Simulation summary

Formula; Space group; Case; Method; Remark; Result
Hf5Zn; No. 123; -; r2SCAN+D3(BJ); -; volume 20.7 Å³ per atom
CHf2N2V(11-20); No. 156; 7.9 Å slab; GGA-PBEsol; -; surface energy 3.03 J/m²
CdHg2Se2Te(110); No. 36; 6.6 Å slab; GGA-PBEsol; -; ionization energy 5.45 eV
F6KPt(11-20); No. 148; 11.2 Å slab; SevenNet-0 (machine-learned potential); -; surface energy 0.10 J/m²
O6ScY3; No. 36; neutral V_Sc defect, 40-atom supercell, elemental reference states; TM; doubtful: it includes the strain energy of another functional's geometry; formation energy 11.70 eV
AlIr8(001); No. 139; 7.7 Å slab; LDA; -; work function 5.23 eV
Sc5Pd4Si6; Immm; Ag substituting for Pd, 25% Ag; HSE03; doubtful: the average over energy may be far from the value at the Fermi level itself, and can even change the other way; density of states within about 0.4 eV of the Fermi level 0.274 states/eV per atom
Mg4RbSb3; No. 166; In_Mg defect (4-fold site), 1 out of 16; MS0; -; substitution energy 1.04 eV
Bi3AsSe3; P21/m; -; GGA-PBEsol; -; "shear modulus (Hill average) 20.57 GPa; Young's modulus (Hill average) 52.29 GPa; Poisson's ratio (Hill average) 0.271; longitudinal speed of sound in a polycrystal 2.912 km/s; transverse speed of sound in a polycrystal 1.631 km/s; elastic Debye temperature 176.3 K"
O3V2(100); No. 12; 5.0 Å slab; PBEsol+DMFT; -; "largest lasting moment of a d shell in the paramagnet 1.085 μB; largest instantaneous moment of a d shell 1.792 μB; mass enhancement of the quasiparticles 3.245"
O3-NaTiS2; R-3m; -; r²SCAN; -; density of states within about 0.4 eV of the Fermi level 0.599 states/eV per atom
ZnAl; P4/nmm; neutral C interstitial, 32-atom cell; HSE06; doubtful; density of states within about 0.4 eV of the Fermi level 0.272 states/eV per atom
Mn3Rh2Se8; No. 12; Mo_Mn defect (site 1 of 2), 1 out of 6; HISS; not the ground state; "net spin moment of the cell 21 μB; largest spin moment on one atom 4.624 μB"
GaPdSc(11-20); No. 187; 8.7 Å slab; GGA-PBEsol; -; work function 4.30 eV
HMnNiO3; No. 36; neutral Li_i defect, 24-atom supercell, elemental reference states; r²SCAN; -; formation energy -0.30 eV
stishovite (O2Si); -; Cr_Si defect, 1 out of 16; r2SCAN+rVV10; -; "net spin moment of the cell 2 μB; largest spin moment on one atom 1.775 μB"
Be2GeSiP4; I-4; -; SCAN0; -; theoretical band gap 2.38 eV
AlTi2(100); No. 62; 10.2 Å slab; HSEsol; -; theoretical band gap 0.00 eV
Cd9Hg6Se13Te2; No. 8; close dopant pair; HSEsol; -; "theoretical widest gap near the Fermi level 0.618 eV; theoretical gap between filled and empty levels 0.618 eV"
GaN2SnZr4; No. 187; neutral Zr_i defect, supercell size: 32 atoms; GGA-PBEsol; -; density of states within about 0.4 eV of the Fermi level 0.474 states/eV per atom
ordered ScSe0.8S0.2; No. 87; -; vdW-DF2; -; density of states within about 0.4 eV of the Fermi level 0.569 states/eV per atom
Au2Pd9Zn; No. 123; Pt_Pd defect (site 2 of 4), 1 out of 36; r²SCAN; -; "lattice constant a 3.948 Å; lattice constant c 11.70 Å; mean distance from the doped site to its 12 nearest neighbours 2.801 Å; change in volume per atom 0.045 %"
CuScSe2(100); No. 12; 12.5 Å slab; HSE12s; doubtful: it includes the strain energy of another functional's geometry; surface energy 0.28 J/m²
Cu4NiPt4; No. 139; -; r²SCAN; -; "density of states within about 0.2 eV of the Fermi level 0.757 states/eV per atom; shear modulus (Hill average) 60.53 GPa; Young's modulus (Hill average) 165.9 GPa; elastic constant C11 306.8 GPa; elastic constant C12 152.8 GPa; elastic constant C13 191.0 GPa"
ordered GaP0.625As0.375; No. 156; neutral P_Ga defect (site 3 of 8), 48-atom supercell, elemental reference states; MACE-MPA-0+D3(BJ) (machine-learned potential); -; formation energy 1.65 eV
Mo3Ta4; No. 160; Nb_Mo defect (next to 1 Mo and 7 Ta), 1 out of 12; PET-OMAD-S (machine-learned potential); -; substitution energy 0.40 eV
CdGaInO4; No. 8; neutral V_In defect (6-fold site), supercell size: 28 atoms; B1WC; -; "theoretical widest gap near the Fermi level 0.716 eV; theoretical gap between filled and empty levels 0.000 eV; net spin moment of the cell 3 μB; largest spin moment on one atom 0.552 μB"
BaPt2GeBi; P21/m; (100) surface, 19.1 Å film; HSE06; -; density of states within about 0.2 eV of the Fermi level 0.371 states/eV per atom
ordered GaAs0.4Sb0.6; No. 8; neutral V_Ga defect (site 2 of 5), 30-atom supercell, elemental reference states; PET-MAD-S 1.6 (machine-learned potential); -; formation energy 2.97 eV
Ga3Pd2RhY3; No. 189; -; r²SCAN; -; "lattice constant a 7.315 Å; lattice constant c 3.766 Å; density 7.531 g/cm³; mean distance to the nearest neighbour 2.757 Å; mean distance from Pd to its 9 nearest neighbours 2.877 Å"
AsCuF5; No. 15; two-dimensional crystal, 1 monolayer; HSE06+D3; not the ground state; "mean distance to the nearest neighbour 1.830 Å; height between the outermost atoms 3.481 Å; lattice constant a 6.025 Å; lattice constant b 7.377 Å"
Ti4W; No. 11; -; optPBE-vdW; doubtful: it includes the strain energy of another functional's geometry; formation energy 0.03 eV per atom